Calculated properties

We ran r2SCAN+rVV10 on MoSn₂Te₅ in P1̄, No. 2 and found that its largest atomic moment is 2.22 μB, its magnetisation is 0.00 T, its size of the spin polarisation at Fermi level is 0.00 % and its lead of parallel spins over the best other order is -29 meV per magnetic atom.
When B₂CoCuO₅ in P2₁/c, No. 14 is calculated with r2SCAN+U, the largest atomic moment is 2.58 μB, the magnetisation is 0.00 T and the lead of parallel spins over the best other order is -13 meV per magnetic atom.